## dolomite-type BaSn(BO3)2
hybrid DFT (HSE06) results
computed Eg (direct): 6.02 eV
mass per unit volume: 4.81 g/cm3
formation energy ΔEcp relative to the most competing phases: -17 meV/atom

## Mg2Sb2Te5 [P-3m1, No. 164]
DFT (r2SCAN) results
computed Eg (direct): 0.93 eV

## BaAg2Se2 [Pnma, No. 62]
HSE06+D3 results
computed Eg (direct): 1.19 eV
bandgap calculated with spin–orbit coupling (SOC): 1.15 eV
mass per unit volume: 6.92 g/cm3
formation energy ΔEcp relative to the most competing phases: -22 meV/atom

## BS [R-3]
hybrid DFT (HSE06) results
computed Eg (direct): 4.40 eV

## PtSnTe [Pca21, No. 29]
hybrid DFT (HSE06) results
computed Eg (direct): 0.37 eV
mass per unit volume: 10.64 g/cm3
formation energy ΔEcp relative to the most competing phases: -110 meV/atom

## Cu2ZnSiSe3S [Cm, No. 8]
hybrid DFT (HSE06) results
computed Eg (direct): 1.78 eV
mass per unit volume: 4.92 g/cm3
formation energy ΔEcp relative to the most competing phases: 10 meV/atom

## TiO(NO3)2 [P21/m, No. 11]
hybrid DFT (HSE06) results
computed Eg (direct): 4.18 eV

## CuCdZnAlTe4 [Pc, No. 7]
DFT (r2SCAN) results
computed Eg (direct): 1.52 eV